With r2SCAN+rVV10, we obtain for the reaction Si-O + H2O → Si-OH + H-O of one molecule with one Si-O bond in amorphous SiOCN with 11% H (modelled as Si40O40N18C10H14) (at one 1.67 Å bond picked for a low product, with the attacked Si bonded to 3 O and 1 C, and the leaving O to 2 Si at an angle of 172° to the bond, in the product) (remark: the glass is a bond-switching model) a QTAIM charge of the attacked Si center of 3.10 e, a leaving O Bader charge of -1.49 e, a Bader charge on the O atom of the molecule of -1.49 e and a q_Bader(transferred H) of 0.68 e. With rev-vdW-DF2, we obtain for the band of the antisymmetric deformation of CH3 bonded to O (mixed with the antisymmetric deformation of CH3 bonded to C; 2 modes per cell) at the reacting site after the step O-H* + Hf(MeCp)2Me(OMe) → O-Hf(MeCp)2(OMe)* + CH4 on alpha-cristobalite SiO2 (101) surface carrying 4.9 × 10¹⁴ single silanols/cm² (1.6 nm² supercell) (remark: not checked against measurements; the product may have lower forms) a per-cell infrared absorption intensity for light polarized normal to the surface of 2.7 km/mol. Calculations on Ta-doped polar orthorhombic (Pca2_1) HfO2 with Ta on 12.5% of the cation sites and compensating vacancies on 3.12% of the cation sites (0 GPa, Hf27Ta4O64 quasirandom supercell, single configuration) with r2SCAN+rVV10 yield an εr^S (static, mean) of 22.9, a static dielectric constant for E ∥ a (long axis), clamped cell of 20.0, a static dielectric tensor component ε22 at constant strain of 25.0 and an εc at fixed strain (static, polar axis) of 23.5. With LAK on r2SCAN geometries, we obtain for an O atom (bonded to 2 Ga and 2 Zn; to 3 Ga and 1 Zn without the defect; 1.83 Å from the defect) at an O vacancy (charge +2; the missing O was bonded to 2 Ga and 1 Zn; nearest metals Zn at 1.6 Å, Ga at 2.3 Å, Ga at 2.3 Å, Ga at 2.6 Å and Ga at 3.2 Å) in InGaZnO4 in the amorphous phase (remark: such values missed their lab check; a learned potential made the glass) a C_Q (e²qQ/h) of ¹⁷O of -0.92 MHz. Calculations on the formation of the SbF⁺/O⁻ ion pair in electron collisions with free SbOF molecules with ωB97M-V//ωB97X-D3(BJ) (remark: not checked against measurements) yield a 0 K thermochemical threshold energy of 11.69 eV. Calculations on the band of the wag of NH2 bonded to two Hf (mixed with the twist of NH2 bonded to two Hf; 4 modes per cell) on aminated monoclinic HfO2(001), with 3.8 bridging NH2 and 3.8 bridging OH per nm² (1.1 nm² supercell) with r2SCAN+rVV10 yield a portion of the band attributable to the stated motion of 74 %. Calculations on the gas-phase dissociation HfCl2(OEt) → HfCl2 + OEt with B2GP-PLYP-D3(BJ)//ωB97X-D3(BJ) (remark: not checked against measurements; spin-contaminated; a structure keeps a stray imaginary mode) yield a bond strength (BDE, 0 K) of 5.38 eV. With ωB97M(2) with measured sublimation enthalpies and rev-vdW-DF2's formation energy of the solid, we obtain for the reaction 3 Rh(acac)(CO)2(g) + 4 SiH3N(CH3)2(g) → Rh3Si4(s) + 4 CH3NCH2(g) + 3 CH3CCH(g) + 3 CH2CO(g) + 6 CO(g) + 13/2 H2(g) + 3 H2O(g) (acac: acetylacetonate) (remark: the same calculation in ωB97M-V missed its lab check) a ΔH_rxn(298 K) of 10.71 eV. With DFT-r2SCAN, we obtain for an isolated 0.72 nm thick (100) slab of cubic Cu in Fm-3m (4 atomic planes, ordered array of 7.8 N adatoms per nm² on the upper surface) (remark: the adsorbed layer is unstable against desorbing as molecules) a Fermi-level DOS normalized per conductor atom of 0.281 states/(eV atom). Calculations on the reaction Si-O + HF → Si-F + H-O of one molecule with one Si-O bond in phosphosilicate glass with one P to eight Si (modelled as Si32P4O74) (at one 1.62 Å bond picked as typical, with the attacked Si bonded to 4 O, and the leaving O to 2 Si at an angle of 148° to the bond) with transition-state theory on r2SCAN+rVV10 (remark: not checked against measurements; the glass is a bond-switching model; no tunnelling or back reaction) yield a log10(A/s⁻¹) at 25 °C (ZPE term included in A) of 13.4, a log₁₀ k (k in s⁻¹, from the reactant complex, 400 °C) of 2.3, a log₁₀ of the pseudo-first-order rate constant per bond in s⁻¹, in equilibrium with gas at 1 bar and 400 °C of -2.7, a log10(A/s⁻¹) at 400 °C (ZPE term included in A) of 12.8, a log₁₀ k (k in s⁻¹, from the reactant complex, 900 °C) of 6.6 and a log₁₀ of the pseudo-first-order rate constant per bond in s⁻¹, in equilibrium with gas at 1 bar and 900 °C of 0.8. With DD-RSH-CAM, we obtain for Ti substituting for W in monoclinic WO3 in P2_1/c (remark: less sure for a partly filled d or f shell; this method missed its lab check) an ε(+2/+1) − Ev of 1.44 eV and an Ec − ε(+2/+1) of 2.45 eV. Calculations on the reaction C2* → 2 C* on Si/Ti-terminated C54-TiSi2(131) (axes a < b < c) with RPBE//rev-vdW-DF2 (remark: not checked against measurements; the surface itself rearranges) yield a reaction energy relative to isolated adsorbed species, without coadsorbate interactions of 0.84 eV. Calculations on an O vacancy near the interface of amorphous Al2O3 on β-Ga2O3(-201) (0.7 Å into the amorphous Al2O3 from interface 2, total charge +1, reaction: H in the O vacancy → the vacancy + H on a nearby anion) with HISS + transition-state theory with a kT/h prefactor (remark: one path at one site in one model; not checked against measurements) yield an order of magnitude, log10(k/s⁻¹), of the forward rate with zero-point vibrational energy correction at 125 °C of -18.7 and an order of magnitude, log10(k/s⁻¹), of the forward rate with zero-point vibrational energy correction at 400 °C of -5.6. With HSE06-D3(BJ)//r2SCAN+rVV10, we obtain for an inhibitor layer of 3-hexyne (bound by hexyne + H* → C6H11*) on native cobalt oxide, modelled as wurtzite CoO(0001) with 5.7 bridging OH/nm² (1.40 nm² surface unit cell) (remark: r2SCAN+rVV10 missed its lab check on layers' densities and losses; this layer may not form) a θ_sat, until sites run out or further molecules gain over 0.5 eV less than the first of 2.8 molecules per nm². Calculations on the reaction GeH3CH3(g) → GeH2CH3* + H* (dissociative adsorption) at two neighbouring rebonded atoms at a step's foot (bare Si and bare Si) on 2×1-reconstructed Si(001) with rebonded SB steps, otherwise H-terminated (surface cell area 4.73 nm²) with transition-state theory on r2SCAN+rVV10 (remark: this method missed its lab check on barriers) yield a lg(k/s⁻¹), adsorbed state → TS, at 800 °C of 12.0 and a lg(k/s⁻¹), adsorbed state → TS, at 1000 °C of 12.1. Calculations on an In atom (bonded to 6 O; 2.21 Å from the defect) at an O vacancy (charge +2; the missing O was bonded to 4 In; nearest metals In at 2.1 Å, In at 2.2 Å, In at 2.3 Å, In at 2.3 Å and In at 3.4 Å) in amorphous ternary oxide containing indium and zinc in a mole ratio of 5 to 1 with DFT-r2SCAN (remark: such values missed their lab check, which had only other elements; a learned potential made the glass; includes a lasting rearrangement of the glass) yield a C_Q (e²qQ/h) of ¹¹⁵In of 173 MHz and an EFG tensor asymmetry of 0.37. With LC-ωPBE-D3(BJ)/SMD//B3LYP-D4 with no outer waters, we obtain for the aqueous conversion of [TiO(C7H3NO4)(H2O)3] (pentagonal bipyramidal, singlet, ligand bound by 2 carboxyl O and 1 ring N) to [Ti(C7H3NO4)(OH)2] (trigonal bipyramidal, singlet, ligand bound by 2 carboxyl O and 1 ring N) (balanced by liquid water; ligand, in any protonation state: dipicolinate) (remark: not checked against measurements) a standard Gibbs free energy change at 25 °C of 1.9 kJ mol⁻¹. With ωB97M-V//PBE0-D3(BJ) in PySCF, we obtain for the gas-phase reaction AlH2(NHMe) → AlH2 + NHMe (remark: not checked against measurements) a BDE at 298 K of 430.9 kJ mol⁻¹. With rev-vdW-DF2, we obtain for an ordered monolayer of the phosphonic acid C4H11O3P (R-PO(OH)2 → RPO3* + H2, R = butyl) on clean Co(0001) (3.81 molecules/nm², 1 per cell) (remark: not checked against measurements; uncertain by about 0.2 μB) a Δμ_spin of the ferromagnetic slab (coated − uncoated) of 0.2 μB per molecule. Calculations on an O atom (bonded to 2 In and 2 Ga; to 1 In and 2 Ga without the defect; 2.67 Å from the defect) at an O vacancy holding two H (charge 0; as two H on metals; the missing O was bonded to 3 In and 1 Ga; nearest metals In at 2.2 Å, In at 2.2 Å, In at 2.2 Å, Ga at 2.3 Å and In at 3.1 Å) in amorphous In-Ga-Zn-O (In:Ga:Zn = 4:1:1) with HSE06 on r2SCAN geometries (remark: such values missed their lab check; a learned potential made the glass) yield a C_Q (e²qQ/h) of ¹⁷O of 2.57 MHz. With vdW-DF2, we obtain for EtI adsorbed on bare TiN(100) (intact molecule, surface coverage 0.86 nm^-2) (remark: the same calculation in r2SCAN+rVV10 missed its lab check) an adsorption energy E_ads (negative = exothermic) of -0.51 eV. Calculations on LaScO3 in its perovskite form ((001) thin film, +1% in-plane biaxial strain, P21/m, pseudocubic setting with a ≤ b, single domain, clamped cell, 0 K) with r2SCAN+rVV10 with PBEsol's Born charges and ε∞ (remark: not checked against measurements) yield a ⟨εs⟩ of 31.3, a static k value in the film thickness direction of 28.9, a zero-frequency relative permittivity along a of 32.4, a static dielectric constant along b of 32.7 and a static permittivity εc of 28.8. Calculations on interstitial H in BN in F-43m (in the lowest form on its migration path) with DFT-HSE06 (remark: not checked against measurements) yield a lowest of the three principal elastic dipole components, charge -1, Fermi level pinned to the VBM (positive = lattice dilation) of 10.4 eV, an elastic dipole tensor, middle principal component, q = -1, EF at VBM, positive if the defect expands the lattice of 10.4 eV and a largest principal value of the elastic dipole tensor in charge state -1 with the Fermi level at the VBM (positive for lattice expansion) of 13.7 eV. Calculations on the reaction RuOF4* + Al* → RuOF3* + AlF* on Ru(0001) with optB88-vdW//rev-vdW-DF2 (remark: the same calculation in rev-vdW-DF2 missed its lab check; a lower minimum lies just before the saddle; further bonds break past the saddle; the top lies below the separated reactants or products) yield an activation energy Ea (reference: reactants adsorbed separately) of -0.75 eV. With B3LYP-D4/C-PCM, we obtain for the transition state in the aqueous cleavage of the Si-O bond of Si(CH3)3-OSi(CH3)2(OSi(CH3)3) by acid hydrolysis with H3O⁺ (3 further explicit waters, etchant at 1 mol/L, direct path with no adduct; at this point: Si-O forms and Si-O breaks) a d(Si–O) for the bond to the leaving group of 1.862 Å, an imaginary-mode frequency νi (magnitude) of 71 cm-1, a length of the forming Si–O bond of 2.434 Å and an entering group–reaction centre–leaving group angle of 179 degrees. Calculations on V_O in Pt(111)/a-Al2O3/Pt(111) (2.3 Å from the terminating plane of the electrode at interface 1, local bonding 2 Al + 1 Pt, density per area 9.9×10¹³ cm⁻²) with LAK (remark: one site in one model; only metastable here; run without spin) yield a ΔN_Bader of the electrode due to the defect (positive for electrons gained) of 1.18. With LAK on r2SCAN geometries, we obtain for an O atom (bonded to 2 In, 1 Ga and 1 Zn; 3.51 Å from the defect) at an O vacancy (charge +2; the missing O was bonded to 1 Ga and 3 Zn; nearest metals Zn at 2.1 Å, Zn at 2.4 Å, Ga at 2.5 Å, Ga at 2.9 Å and Zn at 3.2 Å) in amorphous In-Ga-Zn-O (In:Ga:Zn = 1:3:6) (remark: such values missed their lab check; a learned potential made the glass; the structure isn't a minimum in HSE06; includes a lasting rearrangement of the glass) a C_Q (e²qQ/h) of ¹⁷O of -1.91 MHz. Calculations on gaseous ZnMe(OSiH3) (name: methyl(siloxo)zinc) with binary-encounter-Bethe (BEB) theory on Hartree-Fock orbitals with an ωB97M-V threshold (remark: not checked against measurements) yield a total electron-impact ionization cross section at 12 eV of 0.257 Å², a total electron-impact ionization cross section at 15 eV of 1.26 Å², a total electron-impact ionization cross section at 20 eV of 3.68 Å², a total electron-impact ionization cross section at 30 eV of 7.14 Å², a total electron-impact ionization cross section at 50 eV of 10.1 Å² and a total electron-impact ionization cross section at 70 eV of 10.8 Å². Calculations on the reaction RuO4 → RuO4* (in which the surface's Si-N bond parts) at a full inhibitor layer of hexafluoroacetylacetone (enol) (bound by Hhfac + NH2* → C5HO2F6* + NH3; 1.7 per nm²), less one molecule per cell, on amorphous Si3N4 surface with 4.3 NH2 nm⁻² and 4.3 NH nm⁻² (1.16 nm² periodic slab, gas held at 10 Pa) with transition-state theory on rev-vdW-DF2//r2SCAN+rVV10 (remark: not checked against measurements; a structure isn't fully relaxed; from a constrained structure, not a true saddle; its edge-sharing tetrahedra may be unusually reactive; one patch of a glass that a learned potential made; the final products' energy is unknown; the slab has a lower form; with estimated vibrations) yield a log₁₀ of the net reaction rate per surface site (s⁻¹) at 150 °C, side reactions ignored of -32.5, a log₁₀ of the net reaction rate per surface site (s⁻¹) at 250 °C, side reactions ignored of -26.1 and a log₁₀ of the net reaction rate per surface site (s⁻¹) at 350 °C, side reactions ignored of -21.7. With DFT-PBEsol, we obtain for wurtzite-type Al0.75Sc0.25N with yttrium substituted on 16.7% of the cation sites ((0001)-oriented film at +2% epitaxial strain, biaxial, one Al28Sc12Y8N48 special quasirandom structure, uniform switching through the hexagonal layered (h-BN-type) phase) (remark: the same calculation in r2SCAN+rVV10 missed its lab check; real films switch at far lower fields) an Ec,int from the path's maximum slope, forward direction of 11.8 MV/cm and an intrinsic coercive field from the maximum slope of the switching path, backward of 12.2 MV/cm. Calculations on the Σ31 (651)[-111] symmetric tilt grain boundary in CsCl-type IrAl with DFT-PBEsol (remark: not checked against measurements) yield a W_sep of 3.26 J/m². With PBE0-D3(BJ)//ωB97X-D3(BJ), we obtain for the gas-phase oxidative addition Ru(Me-amd)2(CO) + SiH4 → RuH(Me-amd)2(SiH3)(CO) (Me-amd: N,N'-dimethylacetamidinate) (remark: the same calculation in ωB97M-V missed its lab check on transition metals' reaction enthalpies; a species has a lower, rearranged form; the bond is only partly broken in the product) a ΔH_rxn at 298 K of -107.4 kJ mol⁻¹.